DFT results

According to HSE, Y2Rh2Zn (C2/c) has a density of states N(E) averaged over approximately EF ± 0.2 eV of 0.409 states/eV per atom. According to r²SCAN, an InAu2Sb(110) slab (No. 123) (film thickness 11.2 Å) has a density of states N(E) averaged over approximately EF ± 0.2 eV of 0.376 states/eV per atom. According to optB88-vdW, a Pb dopant on an Ag site (Pb_Ag) in MgAg2GeS4 (No. 31) (12.5% Pb-doped) has a calculated largest Eg near the Fermi energy of 0.930 eV and a calculated energy separation between the highest filled and lowest empty states of 0.000 eV. At the OFR2 level, a neutral Au-on-Zr antisite (Au_Zr) in HfZrAuAg (No. 99) (simulation box of 32 atoms) shows a density of states N(E) averaged over approximately EF ± 0.4 eV of 0.569 states/eV per atom. At the r2SCAN+rVV10 level, the (001) surface of SrMoO4 (P21/c) (7.0 Å film) shows an E_vac − E_VBM of 7.6 eV. At the r²SCAN level, the neutral H self-interstitial (H_i) in Rb2KCoH6 (No. 225) (simulation box of 40 atoms) shows a calculated largest Eg near the Fermi energy of 2.000 eV and a calculated energy separation between the highest filled and lowest empty states of 0.000 eV. According to EAM (force field), WCo3Al2 (No. 123) (remark: doubtful: it relaxed to a cell whose proportions differ from the given one's by over 8%; without LO-TO splitting) has a maximum zone-center phonon frequency (no LO-TO splitting) of 291 cm^-1. At the rMGGAC level, Ir substituting for Si in beta-cristobalite SiO2 (I-42d) (25% Ir) shows a cell spin magnetic moment of 1 Bohr magnetons and a largest local magnetic moment (spin contribution) of 0.685 Bohr magnetons. At the vdW-DF2 level, a sheet of HfTeSe4 (P2/m) (3 layers) shows an electron band mass of 0.16 m_0. According to HSE, YScAl2 (No. 123) has a density of states N(E) averaged over approximately EF ± 0.4 eV of 0.317 states/eV per atom and a mixing enthalpy with respect to Pm-3m YAl and Pm-3m ScAl of 36.29 meV per atom. At the HSE level, a (11-20)-cut slab of LaScSe2 (roughly 12 angstroms thick, using the ordered phase's crystallographic axes, outermost lanthanum atoms replaced by yttrium) shows a calculated band gap Eg of 0.0 eV. According to BEEF-vdW, a neutral O vacancy (site 1 of 4) in PdCuP2O7 (C2) (33-atom cell, from the pure elements) (remark: not the ground state; doubtful: it includes the strain energy of another functional's geometry) has a defect formation energy of 3.5 eV.